First-principles data

Ge₃Si₂C (P3m1) / PBEsol / K0 92 GPa
CsTlSe (cesium thallium selenide) (P4/nmm) / MS-B86bl / enthalpy of formation -0.70 eV atom⁻¹